Calculated properties

## gas-phase DEA reaction C3H6 + e⁻ → CH3CHCH⁻ + H, parent molecule: propene
r2SCAN-D4//ωB97X-D3(BJ) results
remark: not checked against measurements
thermodynamic threshold energy at 0 K: 3.96 eV

## the gas-phase dissociative ionization e⁻ + Ge2H6 → GeH3⁺ + GeH3 + 2 e⁻
r2SCAN-D4//ωB97X-D3(BJ) results
remark: not checked against measurements
thermodynamic threshold energy at 0 K: 10.99 eV

## gas-phase negative-ion formation process MnF + e⁻ → F⁻ + Mn
CCSD(T)//ωB97X-D3(BJ) results
remark: not checked against measurements
thermodynamic threshold energy at 0 K: 1.27 eV

## electron-impact ion-pair formation from gas-phase SeOCl2 giving SeOCl⁺ and Cl⁻
PBE0-D3(BJ)//ωB97X-D3(BJ) results
remark: not checked against measurements
thermodynamic threshold energy at 0 K: 8.33 eV

## the gas-phase dissociative electron attachment e⁻ + ZrCl2Br2 → ZrClBr2⁻ + Cl
PBE0-D3(BJ)//ωB97X-D3(BJ) results
remark: not checked against measurements; a ground state's spin is unsure
thermodynamic threshold energy at 0 K: 3.38 eV

## dissociative electron capture by gaseous HfCl(NH3) to give Hf(NH3) + Cl⁻
PBE0-D3(BJ)//ωB97X-D3(BJ) results
remark: not checked against measurements
thermodynamic threshold energy at 0 K: 2.00 eV

## gas-phase electron–SnHCl3 collision process yielding the SnCl3⁺ fragment ion, a neutral H atom and 2 free electrons
B2GP-PLYP-D3(BJ)//ωB97X-D3(BJ) results
remark: not checked against measurements
thermodynamic threshold energy at 0 K: 11.52 eV

## the gas-phase dissociative electron attachment e⁻ + PHMe → PH⁻ + CH3
ωB97M-V//ωB97X-D3(BJ) results
remark: not checked against measurements
thermodynamic threshold energy at 0 K: 1.90 eV

## gas-phase dissociative ionization e⁻ + HfCl3(NMe2) → HfCl3⁺ + NMe2 + 2 e⁻
CCSD(T)//ωB97X-D3(BJ) results
remark: not checked against measurements
thermodynamic threshold energy at 0 K: 12.08 eV

## gas-phase dissociative electron attachment e⁻ + Hf(SMe)4 → Hf(SMe)3⁻ + SMe
ωB97M-V//ωB97X-D3(BJ) results
remark: not checked against measurements; a ground state's spin is unsure
thermodynamic threshold energy at 0 K: 3.24 eV

## the gas-phase dissociative electron attachment e⁻ + Ti(OEt)2 → Ti(OEt)⁻ + OEt
PBE0-D3(BJ)//ωB97X-D3(BJ) results
remark: not checked against measurements; a structure keeps a stray imaginary mode
thermodynamic threshold energy at 0 K: 4.13 eV

## gas-phase EI fragmentation pathway IrH2F2 + e⁻ → IrH2F + F⁺ + 2e⁻
B2GP-PLYP-D3(BJ)//ωB97X-D3(BJ) results
remark: not checked against measurements
thermodynamic threshold energy at 0 K: 21.48 eV

## gas-phase dissociative ionization e⁻ + HfCl3(OiPr) → HfCl3 + OiPr⁺ (rearranged) + 2 e⁻
B2GP-PLYP-D3(BJ)//ωB97X-D3(BJ) results
remark: not checked against measurements
thermodynamic threshold energy at 0 K: 11.20 eV

## the gas-phase dissociative electron attachment e⁻ + TaO2 → TaO + O⁻
r2SCAN-D4//ωB97X-D3(BJ) results
remark: not checked against measurements
thermodynamic threshold energy at 0 K: 5.62 eV

## dissociative electron capture by gaseous MoCl2 to give MoCl + Cl⁻
PBE0-D3(BJ)//ωB97X-D3(BJ) results
remark: not checked against measurements
thermodynamic threshold energy at 0 K: 0.38 eV

## reaction AlH2(NH3)(g) + e⁻ → AlH2⁻(g) + NH3⁺(g) + e⁻
ωB97M-V//ωB97X-D3(BJ) results
remark: not checked against measurements
thermodynamic threshold energy at 0 K: 9.93 eV

## gas-phase dissociative ionization e⁻ + RuCpEt → RuEt⁺ (rearranged) + Cp + 2 e⁻
ωB97M-V//ωB97X-D3(BJ) results
remark: not checked against measurements
thermodynamic threshold energy at 0 K: 10.75 eV

## gas-phase dissociative electron attachment e⁻ + Si2H5(NiPr2) → SiH3SiH2N(CH(CH3)2)CHCH3 + CH3⁻, parent molecule: (diisopropylamino)disilane
CCSD(T)//ωB97X-D3(BJ) results
remark: not checked against measurements
thermodynamic threshold energy at 0 K: 3.36 eV

## gas-phase ion-pair formation e⁻ + ZrMeF3 → ZrF3⁺ + CH3⁻ + e⁻
B2GP-PLYP-D3(BJ)//ωB97X-D3(BJ) results
remark: not checked against measurements
thermodynamic threshold energy at 0 K: 11.10 eV

## gas-phase dissociative electron attachment e⁻ + InMe2(NSi2H6) → InMe(NSi2H6) + CH3⁻
PBE0-D3(BJ)//ωB97X-D3(BJ) results
remark: not checked against measurements
thermodynamic threshold energy at 0 K: 2.68 eV

## gas-phase dissociative electron attachment e⁻ + BMe2Cl → BMeCl + CH3⁻
PBE0-D3(BJ)//ωB97X-D3(BJ) results
remark: not checked against measurements
thermodynamic threshold energy at 0 K: 4.43 eV

## gas-phase EI fragmentation pathway HfCl3I + e⁻ → HfCl2I + Cl⁺ + 2e⁻
PBE0-D3(BJ)//ωB97X-D3(BJ) results
remark: not checked against measurements
thermodynamic threshold energy at 0 K: 18.15 eV

## the gas-phase dissociative ionization e⁻ + ReO2H → ReO2⁺ + H + 2 e⁻
ωB97M-V//ωB97X-D3(BJ) results
remark: not checked against measurements; a ground state's spin is unsure
thermodynamic threshold energy at 0 K: 12.67 eV

## gas-phase dissociative electron attachment e⁻ + Htfac → CF3C(OH)CHCO + CH3⁻, parent molecule: trifluoroacetylacetone (enol)
r2SCAN-D4//ωB97X-D3(BJ) results
remark: not checked against measurements
thermodynamic threshold energy at 0 K: 3.74 eV